DFT results

Calculations on CdBe3S4 [P-43m] (cell parameters taken from Be3ZnS4) with DFT (r2SCAN) yield a Poisson's ratio (Hill average) of 0.340, a longitudinal speed of sound in a polycrystal of 6.938 km/s, a transverse speed of sound in a polycrystal of 3.414 km/s and an elastic Debye temperature of 455.9 K.